Computed values

- PdCu6Zn2 in Immm, no. 71: r2SCAN unscreened Drude plasma frequency ħω_p 7.33 eV, minimum Drude plasma frequency over polarization directions 6.97 eV, lowest plasmon energy 10.33 eV, plasmonic figure of merit −ε′/ε″ at 633 nm 1.3, solar absorptance at zero transmittance 22 %, light transmittance τv of a 10 nm layer 33 %
- Mn3Fe in I4/mmm: r2SCAN unscreened Drude plasma frequency ħω_p 3.07 eV, minimum Drude plasma frequency over polarization directions 2.59 eV, lowest plasmon energy 13.29 eV, solar absorptance at zero transmittance 42 %, light transmittance τv of a 10 nm layer 19 %, hyperbolic spectral bandwidth Δ(ħω) 0.00 eV
- Tb2Mo3Si4 in P2_1/c, no. 14: r2SCAN unscreened Drude plasma frequency ħω_p 1.66 eV, minimum Drude plasma frequency over polarization directions 1.55 eV, lowest plasmon energy 18.75 eV, solar absorptance at zero transmittance 48 %, light transmittance τv of a 10 nm layer 23 %, hyperbolic spectral bandwidth Δ(ħω) 0.00 eV
- IrPdGe2 in Pmn2_1, no. 31: r2SCAN unscreened Drude plasma frequency ħω_p 3.68 eV, minimum Drude plasma frequency over polarization directions 2.48 eV, lowest plasmon energy 19.24 eV, solar absorptance at zero transmittance 50 %, light transmittance τv of a 10 nm layer 23 %, hyperbolic spectral bandwidth Δ(ħω) 0.14 eV
- Pd5Pt4Al4 in I4/m, no. 87: r2SCAN unscreened Drude plasma frequency ħω_p 4.59 eV, minimum Drude plasma frequency over polarization directions 4.45 eV, lowest plasmon energy 17.91 eV, plasmonic figure of merit −ε′/ε″ at 633 nm 0.38, solar absorptance at zero transmittance 36 %, light transmittance τv of a 10 nm layer 27 %
- Ni4Cu2Zn3 in C2/m, no. 12: r2SCAN unscreened Drude plasma frequency ħω_p 5.16 eV, minimum Drude plasma frequency over polarization directions 4.85 eV, lowest plasmon energy 11.42 eV, plasmonic figure of merit −ε′/ε″ at 633 nm 0.44, solar absorptance at zero transmittance 35 %, light transmittance τv of a 10 nm layer 30 %
- Ti8Rh3Pd in P4/mmm: r2SCAN unscreened Drude plasma frequency ħω_p 3.61 eV, minimum Drude plasma frequency over polarization directions 2.54 eV, lowest plasmon energy 11.23 eV, solar absorptance at zero transmittance 39 %, light transmittance τv of a 10 nm layer 15 %, hyperbolic spectral bandwidth Δ(ħω) 0.00 eV
- Mg5Rh2Au in Pbam, no. 55: r2SCAN unscreened Drude plasma frequency ħω_p 4.19 eV, minimum Drude plasma frequency over polarization directions 4.00 eV, lowest plasmon energy 12.94 eV, plasmonic figure of merit −ε′/ε″ at 633 nm 0.21, solar absorptance at zero transmittance 36 %, light transmittance τv of a 10 nm layer 29 %
- CaPdN in P4_2/mmc, no. 131: r2SCAN unscreened Drude plasma frequency ħω_p 4.42 eV, minimum Drude plasma frequency over polarization directions 1.23 eV, lowest plasmon energy 10.66 eV, solar absorptance at zero transmittance 52 %, light transmittance τv of a 10 nm layer 62 %, hyperbolic spectral bandwidth Δ(ħω) 0.77 eV
- Sn4Bi2P in R-3m, no. 166: r2SCAN+rVV10 unscreened Drude plasma frequency ħω_p 5.11 eV, minimum Drude plasma frequency over polarization directions 3.86 eV, lowest plasmon energy 14.46 eV, plasmonic figure of merit −ε′/ε″ at 633 nm 1.4, solar absorptance at zero transmittance 17 %, light transmittance τv of a 10 nm layer 13 %
- TeSeBr in Cmcm: r2SCAN+rVV10 unscreened Drude plasma frequency ħω_p 4.10 eV, minimum Drude plasma frequency over polarization directions 0.61 eV, lowest plasmon energy 4.04 eV, threshold photon energy ħω_ib for interband absorption 1.41 eV, width of the transparency window above the plasmon 2.17 eV, solar absorptance at zero transmittance 47 %
- YSc2PdO in P4/mmm, no. 123: r2SCAN unscreened Drude plasma frequency ħω_p 3.20 eV, minimum Drude plasma frequency over polarization directions 3.04 eV, lowest plasmon energy 8.11 eV, solar absorptance at zero transmittance 50 %, light transmittance τv of a 10 nm layer 34 %, hyperbolic spectral bandwidth Δ(ħω) 0.00 eV